{"compound": "a-O₆₆.₆₇Si₃₃.₃₃", "system": "iodine dopant on an oxygen site (I_O), mean over sites", "method": "HSE06", "remark": "this method failed its lab check; a learned potential made the glass; HSE06 spreads holes too much in silica; only 1 of 6 sites gave a value", "effective electron–electron correlation energy U (charge state 0) [eV]": -0.85}
{"compound": "a-O₇₁.₄₃Ta₂₈.₅₇", "system": "interstitial cobalt atom (Coᵢ), mean over sites", "method": "HSE06", "remark": "this method failed its lab check; a learned potential made the glass; only 3 of 6 sites gave a value", "effective electron–electron correlation energy U (charge state +1) [eV]": 0.74}
{"compound": "a-Al₂₈.₅₇Mg₁₄.₂₉O₅₇.₁₄", "system": "interstitial silver atom (Agᵢ), mean over sites", "method": "HSE06", "remark": "this method failed its lab check; a learned potential made the glass; only 2 of 6 sites gave a value", "effective electron–electron correlation energy U (charge state +2) [eV]": 0.48}
{"compound": "a-Hf₁₈.₁₈N₁₈.₁₈O₄₅.₄₅Si₁₈.₁₈", "system": "selenium dopant on an oxygen site (Se_O), mean over sites", "method": "HSE06", "remark": "this method failed its lab check in oxides; a learned potential made the glass", "effective electron–electron correlation energy U (charge state +1) [eV]": -0.58}
{"compound": "a-O₆₆.₆₇Ti₃₃.₃₃", "system": "interstitial platinum atom (Ptᵢ), mean over sites", "method": "HSE06", "remark": "this method failed its lab check; a learned potential made the glass", "effective electron–electron correlation energy U (charge state +3) [eV]": -0.15, "effective electron–electron correlation energy U (charge state +2) [eV]": 1.96, "effective electron–electron correlation energy U (charge state +1) [eV]": -0.74}
{"compound": "amorphous LaAlO3", "system": "interstitial Au, mean over sites", "method": "HSE06", "remark": "this method failed its lab check; a learned potential made the glass; only 2 of 6 sites gave a value", "effective electron–electron correlation energy U (charge state +2) [eV]": -0.18}
{"compound": "a-O₆₆.₆₇Zr₃₃.₃₃", "system": "chromium dopant on a zirconium site (Cr_Zr), mean over sites", "method": "HSE06", "remark": "this method failed its lab check; a learned potential made the glass", "effective electron–electron correlation energy U (charge state -1) [eV]": 1.98}
{"compound": "a-Hf₁₆.₆₇O₆₆.₆₇Si₁₆.₆₇", "system": "nickel dopant on a silicon site (Ni_Si), mean over sites", "method": "HSE06", "remark": "this method failed its lab check; a learned potential made the glass", "effective electron–electron correlation energy U (charge state -2) [eV]": 3.00}
{"compound": "a-Al₅₀N₅₀", "system": "ruthenium dopant on an aluminum site (Ru_Al), mean over sites", "method": "HSE06", "remark": "this method failed its lab check in oxides; a learned potential made the glass; only 2 of 6 sites gave a value", "effective electron–electron correlation energy U (charge state +2) [eV]": 0.93}
{"compound": "amorphous Al2O3", "system": "Cr on Al's site, mean over sites", "method": "HSE06", "remark": "this method failed its lab check; a learned potential made the glass", "effective electron–electron correlation energy U (charge state +1) [eV]": 1.22, "effective electron–electron correlation energy U (charge state 0) [eV]": 2.74}
{"compound": "a-Si₀.₄₂₈₆N₀.₅₇₁₄", "system": "interstitial carbon atom (Cᵢ), mean over sites", "method": "HSE06", "remark": "this method failed its lab check in oxides; a learned potential made the glass; only 3 of 6 sites gave a value", "effective electron–electron correlation energy U (charge state -1) [eV]": -0.22}